Calculated properties

| Formula | System | Functional | Remark | lg(r/s⁻¹) per free surface site at 25 °C, starting from the gas at a pressure of 1 Torr | lg(r/s⁻¹) per free surface site at 250 °C, starting from the gas at a pressure of 1 Torr | lg(r/s⁻¹) per free surface site at 600 °C, starting from the gas at a pressure of 1 Torr |
|---|---|---|---|---|---|---|
| Si(111), with one H on each top Si atom | etch step H(g) → H (on the site's own Si), with the surface's Si-Si (the named bond) parted, which frees SiH2(OH)2 (the first reaction of H• near the Si-Si back bond of (*Si)SiH(OH)2), 1.15 nm² cell | transition-state theory on HSE06-D3(BJ)//r2SCAN+rVV10 with a CCSD(T) cluster correction | this method missed its lab check on barriers; another bond may react more easily; semilocal DFT tends to lower or remove radicals' barriers | -1.6 | 1.1 | 2.6 |